Calculated properties

Formula	Symmetry	Method	Remark	Heat of formation [eV per atom]
Ba3GeN	Pm-3m, no. 221	DFT-r2SCAN	-	-0.54
NbZnLaCaO6	P1, no. 1	SevenNet-0 (machine-learned potential)	-	-2.74
Zr-Ni-Sn compound Zr2Ni2Sn	Cmmm, no. 65	r²SCAN-L	-	-0.53
In4Al3Sb7	R3m	DFT-r2SCAN	-	-0.24
Mg-Rh-Ga compound MgRhGa	P-62m, no. 189	TM	doubtful: it includes the strain energy of another functional's geometry	-0.46
MgZnAl	I4mm	DFT-HSE06	-	0.01
Al7N2P4As	R3m, no. 160	DFT (LDA)	doubtful: it includes the strain energy of another functional's geometry	-0.64
lead cadmium tin sulfide (Pb2CdSnS4)	Pmm2, no. 25	DFT-r2SCAN	-	-0.61